When Pb4SbS5 (R-3m) is calculated with r²SCAN+rVV10, the ΔHf is -0.5 eV/atom. We ran PBE on the sodium nickel chromium chloride NaNiCrCl6 (P-31c) and found that its magnetization M is 0.0 Bohr magnetons per atom. When Na2FeTeO6 (P1) is calculated with r²SCAN+U, the cell volume per atom is 12 A^3/atom. We ran r2SCAN on Ni3Pd3Si2B (P-62m) and found that its modulus of elasticity in shear is 66.3 GPa and its modulus of elasticity in tension is 181 GPa.